Computed values

Crystal, Symmetry, System, Theory, Result
Ta3VP4, "P63/mmc, #194", -, DFT-r2SCAN, volume per atom 15.5 A^3/atom
NaNb2O4, "Pnnm, #58", -, DFT-r2SCAN, enthalpy of formation -2.55 eV per atom
MoTc2Si, P42/n, -, DFT-r2SCAN, density ρ 9.34 g/cm³; E_hull (compound itself excluded from the hull) 66 meV per atom; cohesive energy 5.96 eV per atom; Fermi-level density of states 0.68 per eV per atom
Ta4Mo3Os, "Pmmm, #47", -, DFT-r2SCAN, density ρ 15.16 g/cm³; E_hull (compound itself excluded from the hull) 13 meV per atom; cohesive energy 7.43 eV per atom; Fermi-level density of states 0.45 per eV per atom
W3PtC2, P-6m2, (10-11) surface, DFT-r2SCAN, surface energy γ 3.20 J/m2
Ca3Sc8ThO16, Pm, (100) surface, DFT-r2SCAN, surface energy γ 1.12 J/m2
Ag3InF6, P42/mcm, -, r²SCAN+rVV10, energy separation to the next conduction band at the CBM 3.15 eV; smallest energy separation to the next band among states near the valence band maximum 0.00 eV; smallest principal effective mass of holes 2.25 m_0; energy separation between the VBM and the opposite-spin valence band edge 0.00 eV; energy separation to the next band at the valence band maximum 0.03 eV
CsNb5O13, "P21/m, #11", -, DFT-r2SCAN, shear elastic modulus 27 GPa; Young's modulus 66 GPa
La5YSc4Al5SiO23N, "P1, #1", -, DFT-HSE06, volume per atom 12.6 A^3/atom
Ba4CaZnSe2O12, "R-3m, #166", -, DFT-HSE06, calculated SOC-corrected band gap 2.46 eV; density ρ 6.34 g/cm³; E_hull (compound itself excluded from the hull) 69 meV per atom
Y2BiO (001), "P4/nmm, #129", -, DFT-r2SCAN, electron work function 2.46 eV
PbCrO4, P21/c, -, DFT-r2SCAN, magnetic moment per atom 0.00 Bohr magnetons per atom